Calculated properties

## MoF₅/Mo(111)
optB88-vdW//rev-vdW-DF2 results
remark: the same calculation in rev-vdW-DF2 missed its lab check on binding energies; some starts fell apart, so it may be short-lived
ΔG of adsorption at 200 °C and a pressure of 10 Pa, harmonic adsorbate model: -3.50 eV
ΔG of adsorption at 300 °C and a pressure of 10 Pa, harmonic adsorbate model: -3.20 eV
ΔG of adsorption at 400 °C and a pressure of 10 Pa, harmonic adsorbate model: -2.90 eV

## Si–N scission of a water-solvated silicon nitride cluster (Si(OH)₃-NHSiH₃) by H₃PO₄ in combination with the H₃O⁺ cation, associative mechanism, 3 additional explicit waters, preformed etchant complex at 1 mol/L
r²SCAN-D4/SMD//B3LYP-D4 results
remark: this method missed its lab check
reactant-complex free energy at 25 °C, referenced to the free reactants: -0.3 kJ mol⁻¹
G(TS1) − G(separated reactants) for Si–O formation at 25 °C: 26.2 kJ mol⁻¹
ΔG of the adduct intermediate with respect to the separate reactants at 25 °C: -9.3 kJ mol⁻¹
ΔG‡(TS2) with respect to the separated reactants for Si–N bond scission at 25 °C: 6.3 kJ mol⁻¹
ΔG of the product complex vs. separated reactants (25 °C): -57.4 kJ mol⁻¹

## O-substituted wurtzite AlN (anion-site fraction 6.25%) with compensating cation vacancies (cation-site fraction 2.08%), (0001)-oriented film, +3% biaxial strain, Al₄₇N₄₅O₃ supercell
r²SCAN results
remark: not checked against measurements
√(C33^D/ρ): 10.22 km/s

## rocksalt-structured AlN with substitutional Ga at a cation fraction of 16.7%, no applied stress, one SQS realization with cell contents Al₄₀Ga₈N₄₈
GGA-PBEsol results
unit-cell edge length a: 4.077 Å

## surface reaction RuO₄_ads → RuO₃_ads + O_ads on Ru(0001) with 5.9 × 10¹⁴ cm⁻² of preadsorbed NH, supercell area of 1.02 nm²
harmonic transition-state theory on r²SCAN+rVV10//rev-vdW-DF2 results
remark: the same calculation in rev-vdW-DF2 missed its lab check on clean surfaces' barriers; may be too fast, as any rise to the separated fragments isn't counted
log10 of the reactive sticking probability at 300 °C, assuming no blocking by the layer: 0.0

## low quartz (SiO₂), substitutional C on the O site paired with substitutional N on the O site (C_{O}–N_{O}), charge 0, C1 symmetry, local vibrational mode: the 2nd highest of 2, shared by the defect's C and N, in a phonon gap
PBEsol at r²SCAN's lattice results
remark: its lab check passed, but had no case like this
harmonic frequency ω: 933 cm-1

## the gas-phase ion-pair formation e⁻ + NiCp(OH) → Ni(OH)⁺ + Cp⁻ + e⁻
ωB97M-V//ωB97X-D3(BJ) results
remark: not checked against measurements
minimum energy thermochemically required for the reaction at 0 K: 10.00 eV

## amorphous In-Ga oxide (In:Ga = 3:1), O atom (bonded to 3 In at 1.99 to 2.17 Å), defect-free, quenched sample 4
LAK on r²SCAN geometries results
remark: such values missed their lab check; a learned potential made the glass
oxygen-17 quadrupolar coupling C_Q: 5.12 MHz

## rutile-structured TiO₂ with Ti-site co-substitution of 1 Al and 1 V per 16-f.u. supercell, most stable configuration found, fully relaxed cell, monoclinic Cm, parent rutile axes with a ≤ b, monodomain, constant strain, T = 0 K
DFT-LDA results
remark: the same calculation in r2SCAN+rVV10 missed its lab check; the cell is polar, so this may be a frozen ferroelectric's response; undoped rutile TiO2 comes out much too soft
lowest principal static dielectric constant: 117
median eigenvalue of the static permittivity tensor εs: 142
largest principal zero-frequency dielectric constant: 194

## elementary step AlCl₂F* → AlCl₂* + F* on the Al-terminated (110) surface of γ-TiAl
rev-vdW-DF2 results
r(Al···F) of the scissile bond in the transition structure: 3.13 Å
absolute value of the transition-state imaginary frequency, frozen slab: 114 cm-1
net adsorbate charge at the transition state from Bader analysis: -1.69 e
E_ZPE(TS) − E_ZPE(IS): -0.02 eV

## gas-phase abstraction Ru(EtCp)2 + OH → Ru(cyclo[C(CHCH3)CHCHCHCH])(EtCp) + H2O
transition-state theory with Eckart tunneling on ωB97M-V//ωB97X-D3(BJ) results
remark: not checked against measurements; overstated, as the saddle lies below the reactants
decadic logarithm of the reaction rate constant in cm³ per molecule per second at 100 °C in the high-pressure limit: -11.4
decadic logarithm of the reaction rate constant in cm³ per molecule per second at 200 °C in the high-pressure limit: -11.7
decadic logarithm of the reaction rate constant in cm³ per molecule per second at 300 °C in the high-pressure limit: -11.9
decadic logarithm of the reaction rate constant in cm³ per molecule per second at 400 °C in the high-pressure limit: -12.0

## pair of neutral Mg and I atoms in vacuum, CM-frame energies, classical scattering off the repulsive wall of the lowest electronic state found
scalar-relativistic ωB97M-V results
remark: not checked against measurements
MTCS at 100 eV: 4.01 Å²
MTCS at 300 eV: 2.33 Å²
MTCS at 1000 eV: 1.18 Å²
MTCS at 3000 eV: 0.550 Å²

## wurtzite GaN doped with 8.33% Lu on the cation sites, fully relaxed, one Ga₄₄Lu₄N₄₈ SQS, lowest unconstrained polarization switching pathway found for 48 f.u.
DFT-LDA results
remark: not checked against measurements
polarization switching barrier: 105.7 meV per formula unit

## HfO₂/SiO₂/Si(001) structure with nitridation of the SiO₂ layer, O atom (bonded to 3 Hf at 2.02 to 2.19 Å; 2.0 Å into the amorphous HfO2 from the SiO2/HfO2 interface nearest the channel's upper face) in a stack
HSE results
remark: one small model of the interface
net charge on O from ground-state IAO population analysis: -0.79 e

## the aqueous cleavage of the Ge-O bond of Ge(OH)3-OSiH3 (a cluster model of SiGe's oxide) by HO2⁻ (keeping its O-O bond), 3 further explicit waters, etchant at 1 mol/L, associative path
ωB97M-V/C-PCM//B3LYP-D4 results
remark: this method missed its lab check
Gibbs free energy barrier at 25 °C (largest rise from the reactants or any preceding minimum): 49.4 kJ mol⁻¹
log10 of the reaction rate per bond in 1/s from the Eyring equation at 25 °C with 1 M etchant: 4.1

## bare TiN(100) slab, reaction [C4H9S]* + Mo(cht)(CO)3 → [C4H9S]Mo(cht)(CO)2* + CO (Mo(cht)(CO)3 = tricarbonyl(cycloheptatriene)molybdenum) at a full inhibitor layer of butanethiol (bound by BuSH → C4H9S* + ½ H2; 5.6 per nm²), less one molecule per cell,, 1.78 nm² surface unit cell, gas-phase pressure of 10 Pa
transition-state theory on rev-vdW-DF2//r²SCAN+rVV10 results
remark: not checked against measurements; a higher saddle may lie on the way; from a constrained structure, not a true saddle; the reference layer relaxed to a lower form; the true top may be higher; with estimated vibrations
Arrhenius parameter Ea for the rate constant from the adsorbed state at 250 °C: 3.16 eV
log10 of the rate constant from the adsorbed state in s⁻¹ at 250 °C: -19.6
log10 of the reactive uptake coefficient at 250 °C: -33.9

## cubic Rh in Fm-3m, F bound to a monovacancy, fluorine with 9 Rh in its first coordination shell
r²SCAN results
minimum F-Rh distance: 2.35 Å
distance from F to the nearest ideal Rh lattice site (vacant): 0.49 Å

## an isolated pair of neutral Na and Pd atoms, lowest electronic state found, spin-unrestricted
scalar-relativistic r²SCAN results
remark: spin-contaminated, so the true ground state's may differ
Nα − Nβ at R = 0.6 Å: 1
Nα − Nβ at R = 0.7 Å: 1

## aqueous conversion of [Sc(C3H2O4)(H2O)4]⁺ (octahedral, singlet, ligand bound by 2 carboxyl O) to [Sc(C3H2O4)(H2O)6]⁺ (square antiprismatic, singlet, ligand bound by 2 carboxyl O), balanced by liquid water; ligand, in any protonation state: malonate
ωB97M-V/SMD//B3LYP-D4 with 12 explicit outer waters and a learned potential's vibrations results
remark: not checked against measurements; unsure by about 10 kJ/mol
ΔG° at 25 °C: 9.0 kJ mol⁻¹

## polar orthorhombic (Pca21) Hf0.5Zr0.5O2 with Ca on 3.12% of the cation sites and compensating vacancies on 1.56% of the O sites, (001) film at 0% biaxial strain, one quasi-random Zr16Hf15CaO63 cell, single domain, axis 1 the long one and 3 along the polarization as counted from fluorite
DFT-LDA results
remark: not checked against measurements
C11: 397 GPa
C22: 391 GPa
C33: 384 GPa
C23: 135 GPa
C13: 135 GPa
C12: 166 GPa

## non-crystalline In–Ga–Zn oxide with [In]:[Ga]:[Zn] = 3:1:1, O atom (bonded to 3 In and 1 Ga; to 3 In and 1 Zn without the defect; 3.85 Å from the defect) at an O vacancy holding one H (charge +1; as H on metal; the missing O was bonded to 1 In and 3 Zn; nearest metals Zn at 2.0 Å, Zn at 2.1 Å, Zn at 2.4 Å, In at 2.5 Å and In at 3.0 Å)
r²SCAN results
remark: such values missed their lab check; a learned potential made the glass
oxygen-17 quadrupolar coupling C_Q: -1.38 MHz
electric field gradient asymmetry parameter: 0.89

## V_O near the SiO₂/Si₀.₇₅Ge₀.₂₅(001) interface, Si₀.₇₅Ge₀.₂₅ strained to Si, d = 0.7 Å from interface 2 into a-SiO₂, local coordination 2 × Si
r²SCAN results
remark: one site in one model; shallow levels aren't counted
sole stable charge state within the Si₀.₇₅Ge₀.₂₅ band gap: 0.00 e

## Si-I, interstitial F atom (Fᵢ), defects of charge -1, ignoring scattering from mobile carriers
r²SCAN + T-matrix and Boltzmann transport results
remark: this method missed its lab check on dopants that give free carriers
phononic thermal conductivity at 300 K with 1 × 10¹⁷ defects per cubic centimeter: 165 W/(m·K)
κL at 300 K with 1 × 10¹⁸ defects/cm³: 162 W/(m·K)
κph (T = 300 K, n_def = 1 × 10¹⁹ cm⁻³): 148 W/(m·K)
phononic thermal conductivity at 300 K with 1 × 10²⁰ defects per cubic centimeter: 105 W/(m·K)
kL (300 K, defect conc. 1e21 cm⁻³): 56.0 W/(m·K)

## sinoite (Si₂N₂O), O-site vacancy (V_{O}), charge +1, spin 1/2, about Cs symmetry, nucleus: Si with 3 N at 1.69 to 1.70 Å, with the most spin, mean of 2 alike
DD-PBE0 on HSE06 geometries results
remark: this charge is never the stable one; the isotropic part lacks core polarization
A_iso(²⁹Si): -164 MHz
²⁹Si dipolar hyperfine coupling T (A∥ = a_iso + 2T): -22.2 MHz